Simulation summary

Formula	Symmetry	System	Theory	Remark	max. atomic spin moment ms [μ_B]
tetragonal Zr3GeO8	I-42m	substitutional rhenium impurity at the germanium site, 1 out of 4	r²SCAN+D3(BJ)	doubtful: differences from other cells or methods may come from unequal k-meshes, smearings or other settings	0.529